DFT results

1. Mg8NiPd5Cu2 (space group P2/m): r2SCAN mean distance from Pd to its 8 nearest neighbours 2.716 Å, mean distance from Ni to its 8 nearest neighbours 2.688 Å